Computed values

Q: What does DFT (PBEsol) give for AgNaBr2 (#123) (lattice fixed to that of NaAgCl2) (remark: without LO-TO splitting)?
A: The top zone-centre optical mode is 241 cm-1.